Simulation summary

amorphous Al2SiO5, reaction Al-O + H2 → Al-H + H-O of one molecule with one Al-O bond, at one 1.76 Å bond picked as typical, with the attacked Al bonded to 4 O, and the leaving O to 3 Al at angles of 114° and 128° to the bond | PBE0-D3(BJ) on r²SCAN+rVV10 geometries (remark: the same calculation in r2SCAN+rVV10 missed its lab check on reaction energies; a learned potential made the glass; the search is unsure in glasses with a metal; the attacked bond doesn't fully break) | ΔE_rxn (vs. free molecule + empty glass, negative = favourable) 1.95 eV
reaction Ru(PhEt)(chd)* → Ru(PhEt)* + chd* on Ru(10-11), PhEt: ethylbenzene, chd: 1,3-cyclohexadiene | optB88-vdW//rev-vdW-DF2 (remark: this method puts whole depositions too far uphill; an adsorbed state has a lower form, perhaps behind a barrier) | reaction energy with each species adsorbed separately -2.86 eV
the reaction BHOC(CH3)(CHC(CH3)(O))* → BOC(CH3)(CHC(CH3)(O))* + H* on Rh(100) | r²SCAN+rVV10//rev-vdW-DF2 (remark: not checked against measurements; a bond is so stretched that an adsorbate may be little more than its pieces) | reaction energy with each species adsorbed separately -0.88 eV
H2O* → OH* + H* on Mo(321) already carrying 10.8 × 10¹⁴ F adatoms/cm², lateral cell area: 1.11 nm² | r²SCAN+rVV10//rev-vdW-DF2 (remark: not checked against measurements) | reaction energy with each species adsorbed separately -0.92 eV